InO<sub>4</sub>Sb (#13)
functional: DFT-r2SCAN
net magnetization: 0.00 μB/atom

Ge<sub>11</sub>Hf<sub>2</sub>O<sub>30</sub>Pb<sub>2</sub> (#162), against: GaN
functional: DD-RSH-CAM
theoretical electronic band gap from the dielectric-dependent range-separated hybrid DD-RSH-CAM: 3.78 eV

CuPS (#62)
functional: DFT-r2SCAN
average volume per atom: 17.3 Å³ per atom

AlTiN2 (P4/mmm), (001) surface
functional: DFT-r2SCAN
remark: on the AlN side of (001), with the saddle 0.64 eV below the gas
r2SCAN activation energy for H<sub>2</sub>O dissociation from the gas phase: 0.00 eV

CsHf<sub>4</sub>N<sub>5</sub> (#194)
functional: r²SCAN+rVV10
net magnetization: 0.00 μB/atom

CaIn<sub>3</sub>Na<sub>3</sub>O<sub>9</sub>Sr<sub>2</sub> (#5)
functional: DFT-r2SCAN
volumetric mass density: 5.30 g/cm^3
cohesion energy: 4.55 eV atom⁻¹

MgNi<sub>7</sub>O<sub>16</sub>Ti<sub>4</sub>(10-14) surface (#166)
functional: DFT-r2SCAN
surface energy per unit area: 1.28 J/m²

GaGeRu<sub>2</sub> (#225), face: (3 2 0)
functional: DFT-r2SCAN
average surface energy of the equilibrium crystal shape: 1.69 J/m²
flatness of the minimum-surface-energy crystal shape: 1
Wulff shape elongation: 1
sphericity of the Wulff shape: 0.92
E<sub>form</sub> (5 nm NP): -0.117 eV atom⁻¹
relative area of the {320} form in the equilibrium morphology: 0.0 %